First-principles data

Within DFT-PBE, GeSi7C8 [P3m1] (+1.5% uniaxial strain along [0001]) is found to have a hole mass (harmonic mean over directions) of 0.599 m_e, an energy relative to the unstrained cell of 3.700 meV/atom and a uniaxial stress, positive in tension of 7.410 GPa.
Within DFT-PBE, Al3PAs2 [P3m1] (+1.5% biaxial strain in the (11-20) plane) is found to have a hole mass (harmonic mean over directions) of 0.278 m_e, an energy relative to the unstrained cell of 4.707 meV/atom and a mean in-plane stress, positive in tension of 2.226 GPa.
Within PBE+D3(BJ), HgS₂Zn [P6₃mc] (uniaxial [11̄00] strain of +2.25%, laterally clamped) is found to have a hole mass (harmonic mean over directions) of 0.215 m_e, an energy relative to the unstrained cell of 3.046 meV/atom and a uniaxial stress, positive in tension of 1.914 GPa.
Mo₂S₇SeW₂ [P3m1] (+2% (0001) biaxial strain, out-of-plane dimension fixed) was studied in GFN1-xTB (tight binding) (remark: doubtful: it relaxed to a cell whose proportions differ from the given one's by over 8%), where its hole mass (harmonic mean over directions) equals 0.737 m_e, its energy relative to the unstrained cell equals 9.018 meV/atom and its mean in-plane stress, positive in tension equals 3.958 GPa.
Within MS2, AlAuF₄ [Cmmm] (remark: doubtful) is found to have a hole mass (harmonic mean over directions) of 1.720 m_e.
Within mBJ, C₂CaHgO₆ [R3̄] is found to have a hole mass (harmonic mean over directions) of 2.190 m_e.
K4CdAs2 [R-3m] was studied in PBE+D3, where its hole mass (harmonic mean over directions) equals 1.765 m_e.
calcite CCaO₃ (+1.6% (0001) biaxial strain, out-of-plane dimension fixed) was studied in r2SCAN+D4, where its hole mass (harmonic mean over directions) equals 2.784 m_e, its energy relative to the unstrained cell equals -5.484 meV/atom and its mean in-plane stress, positive in tension equals 3.437 GPa.
GeSiO4 [Cc] (+0.8% biaxial strain in the (001) plane) was studied in DFT-PBEsol (remark: doubtful), where its hole mass (harmonic mean over directions) equals 3.487 m_e.
Al₂BaO₆Zr [R32] was studied in PBE+U, where its hole mass (harmonic mean over directions) equals 1.082 m_e.
AlGaInP₃ [P6₃mc] was studied in DFT-PBEsol, where its hole mass (harmonic mean over directions) equals 0.288 m_e, its shear modulus (Hill average) equals 40.87 GPa, its Young's modulus (Hill average) equals 104.3 GPa, its elastic constant C11 equals 136.1 GPa and its elastic constant C12 equals 53.11 GPa.
N₄Sn₃ [P31c] was studied in DFT-r2SCAN (remark: doubtful), where its hole mass (harmonic mean over directions) equals 1.495 m_e.